When W2As3 in C2/m (r2SCAN-optimized geometry with lattice parameters b < c < a) is calculated with r2SCAN + Boltzmann transport with a constant mean free path (remark: this method missed its lab check; the bands' parts of the mean Hall coefficient nearly cancel, so unequal scattering could change even its sign), the Hall carrier density at 295 K from the absolute value of the average Hall coefficient is 4.35 ×10²² cm⁻³ and the Hall mobility per nm of mean free path at 295 K is 0.482 cm²/(V s). When Zr2Ni3Si4 in Cmce (r2SCAN-relaxed structure, a < c < b) is calculated with PBEsol + Boltzmann transport with a constant mean free path (remark: the same calculation in r2SCAN missed its lab check; so anisotropic that a polycrystal's value can lie far from the mean), the Hall carrier density at 295 K from the absolute value of the average Hall coefficient is 2.28 ×10²² cm⁻³ and the Hall mobility per nm of mean free path at 295 K is 1.33 cm²/(V s). When LuB2C2 in P4/mbm (r2SCAN lattice parameters and atomic positions) is calculated with r2SCAN + spin-orbit coupling + Boltzmann transport with a constant mean free path (remark: the same calculation in r2SCAN missed its lab check), the Hall carrier density at 295 K from the absolute value of the average Hall coefficient is 2.21 ×10²² cm⁻³ and the Hall mobility per nm of mean free path at 295 K is 1.84 cm²/(V s). We ran HSE06 + Boltzmann transport with a constant mean free path on Zr2CuSi4 in Cmcm (r2SCAN structure, axes c < a < b) (remark: the same calculation in r2SCAN missed its lab check; so anisotropic that a polycrystal's value can lie far from the mean) and found that its Hall carrier density at 295 K from the absolute value of the average Hall coefficient is 0.916 ×10²² cm⁻³ and its Hall mobility per nm of mean free path at 295 K is 2.88 cm²/(V s). We ran r2SCAN + spin-orbit coupling + Boltzmann transport with a constant mean free path on MoNi4 in I4/m (r2SCAN structure) (remark: the same calculation in r2SCAN missed its lab check) and found that its Hall carrier density at 295 K from the absolute value of the average Hall coefficient is 7.31 ×10²² cm⁻³ and its Hall mobility per nm of mean free path at 295 K is 0.782 cm²/(V s). We ran r2SCAN + Boltzmann transport with a constant mean free path on PtBi2 in P31m (r2SCAN structure) (remark: this method missed its lab check; without dispersion, so weakly bound layers or chains may lie too far apart) and found that its Hall carrier density at 295 K from the absolute value of the average Hall coefficient is 0.774 ×10²² cm⁻³ and its Hall mobility per nm of mean free path at 295 K is 2.76 cm²/(V s). We ran LAK + Boltzmann transport with a constant mean free path on ScNi4Sn in F-43m (r2SCAN lattice parameters and atomic positions) (remark: the same calculation in r2SCAN missed its lab check) and found that its Hall carrier density at 295 K from the absolute value of the average Hall coefficient is 3.71 ×10²² cm⁻³ and its Hall mobility per nm of mean free path at 295 K is 1.16 cm²/(V s). When Nb3Ni2Si in Fd-3m (r2SCAN structure) is calculated with r2SCAN + Boltzmann transport with a constant mean free path (remark: this method missed its lab check; may not be converged), the Hall carrier density at 295 K from the absolute value of the average Hall coefficient is 1.05 ×10²² cm⁻³ and the Hall mobility per nm of mean free path at 295 K is 2.19 cm²/(V s). When MoPt in Pmma (r2SCAN structure, axes b < a < c) is calculated with PBEsol + Boltzmann transport with a constant mean free path (remark: the same calculation in r2SCAN missed its lab check; so anisotropic that a polycrystal's value can lie far from the mean), the Hall carrier density at 295 K from the absolute value of the average Hall coefficient is 4.99 ×10²² cm⁻³ and the Hall mobility per nm of mean free path at 295 K is 1.34 cm²/(V s). We ran r2SCAN + spin-orbit coupling + Boltzmann transport with a constant mean free path on TaNiP2 in Pnma (geometry optimized at the r²SCAN level, axis convention b < a < c) (remark: the same calculation in r2SCAN missed its lab check) and found that its Hall carrier density at 295 K from the absolute value of the average Hall coefficient is 1.01 ×10²² cm⁻³ and its Hall mobility per nm of mean free path at 295 K is 2.30 cm²/(V s). We ran PBEsol + Boltzmann transport with a constant mean free path on ZrBe2 in P6/mmm (r2SCAN lattice parameters and atomic positions) (remark: the same calculation in r2SCAN missed its lab check; the lattice has imaginary phonons at 295 K in one or more functionals) and found that its Hall carrier density at 295 K from the absolute value of the average Hall coefficient is 4.37 ×10²² cm⁻³ and its Hall mobility per nm of mean free path at 295 K is 1.45 cm²/(V s). When Li2BaSi in Pmmn (r2SCAN-relaxed structure, a < c < b) is calculated with PBEsol + Boltzmann transport with a constant mean free path (remark: the same calculation in r2SCAN missed its lab check; the mean Hall coefficient's sign depends on the scattering that is assumed; so anisotropic that a polycrystal's value can lie far from the mean), the Hall carrier density at 295 K from the absolute value of the average Hall coefficient is 0.599 ×10²² cm⁻³ and the Hall mobility per nm of mean free path at 295 K is 0.881 cm²/(V s).